DFT results

* In2SeS (P-3m1): PET-OMAD-S+D3(BJ) (machine-learned potential) formation energy -0.50 eV/atom
* AgPt$_2$Ru$_3$ (Cm, monoclinic): r²SCAN (remark: doubtful: it includes the strain energy of another functional's geometry) formation energy 0.18 eV/atom
* ordered CdS$_{0.5}$Se$_{0.5}$, isolated sheet: LDA formation energy -0.34 eV/atom
* NiSeO$_4$ (Cmcm, orthorhombic): PBEsol (remark: not the ground state) formation energy -0.66 eV/atom
* HgLi$_2$GeS$_3$Se (Cm, monoclinic): PET-OMAD-S (machine-learned potential) formation energy -0.73 eV/atom
* SnPd (P2$_1$/m, monoclinic): HSE06 (remark: doubtful: it includes the strain energy of another functional's geometry) formation energy -0.58 eV/atom
* Nb$_2$Ta$_2$SiC$_2$ (R3m, rhombohedral): PBEsol formation energy -0.49 eV/atom
* Mn5Ge2 (C2/c): r²SCAN formation energy -0.07 eV/atom